Calculated properties

DFT (PBE) gives gamma AlTi a magnetization M of 0.00 μB per atom. a learned potential, on a structure that the potential relaxed and DFT didn't gives Li2Ru3Rh3P5 (I-4m2) a V_MLIP (MLIP-relaxed geometry, not DFT-relaxed) of 14.26 Å^3/atom, a MLIP formation energy (MLIP-relaxed structure, no DFT relaxation) of -0.671 eV per atom and a MLP-predicted formation energy with respect to competing phases for a structure relaxed by the MLP only, without DFT of 37 meV/atom. r²SCAN hyperfine tensors gives NV⁻ in 3C-SiC at (+2, +2, +2)% strain, 2.7% ¹³C and 2% ²⁹Si a nuclear-spin quantum memories per color center of 0.666. r2SCAN meta-GGA gives Nb3Si3Zr2 (P63/mcm) a density of 6.51 g/cm3, a decomposition energy ΔEd (compound minus competing phases) of 273 meV/atom, a cohesive energy of the solid of 6.15 eV per atom and a total density of states (TDOS) at EF of 0.85 per eV per atom. VASP (PBE, rigid bands) predicts that H|Si1Ge2Si1|CH3 with 16.5×10¹² holes per cm² has a Stark contribution to the band-gap shift of 6 meV. DFT (PBEsol) predicts that CaGe2Sc (P21/m) has a formation energy of -0.76 eV per atom. r²SCAN+rVV10 predicts that CoSn2TaS8 (Pm) has a formation energy of -0.65 eV per atom. r²SCAN+rVV10 gives AcPbPt2 (Imma) a magnetization M of 0.00 μB per atom. r²SCAN+U predicts that BaNiO2 (Cmcm) has a magnetization M of 0.00 μB per atom. VASP (PBEsol) predicts that Si grown at 700 °C and doped with B to 10^18.5 cm⁻³ has a log10 of the hole concentration in cm⁻³ of 18.50, an acceptor level measured from the valence-band edge of 0.0263 eV and a thermodynamic supersaturation of -0.137 eV. r2SCAN meta-GGA gives AlLa2Ru2 (C2/c) a density of 7.57 g/cm3, a cohesive energy of the solid of 5.24 eV per atom and a total density of states (TDOS) at EF of 0.391 per eV per atom. r²SCAN+D4 gives 1T-TiS2 (P-3m1) a magnetization M of 0.00 μB per atom. r2SCAN meta-GGA predicts that H(i) in P4Sc2TbZr (I4/mmm) (remark: 4f moments left out) has a H–host binding energy for a single guest atom of -1.15 eV, a volume change on inserting one H atom of 1.7 Å^3 and a Δμ_tot of the cell upon incorporation of a single H atom of 0.00 Bohr magnetons. r2SCAN meta-GGA gives ordered K1.5Na0.5MoO4 (C2/c) a calculated smallest direct gap of 4.88 eV. r2SCAN meta-GGA gives the (103) surface of Hf2PdH2 (I4/mmm) a surface energy σ of 1.58 J m-2. Our DFT code (r²SCAN) predicts that GaAs, doped with 10^16.5 cm⁻³ Mg and 10^15 cm⁻³ O, grown at 800 °C with anion share 0.25 (remark: an upper limit) has a log10 of the solubility limit in cm⁻³ of 10.00.